[GGA-PBEsol] MnNaH3 (#221), +0.75% equibiaxial strain in (111) (remark: not the ground state): highest spin magnetic moment among all atomic sites = 3.778 μ_B, ΔE vs. the undeformed cell = 0.290 meV/atom, average of the two in-plane principal stresses (tension taken as positive) = 0.792 GPa
[GGA-PBEsol] ErReAu4 (F-43m), on the lattice of ErRePt4: highest spin magnetic moment among all atomic sites = 2.568 μ_B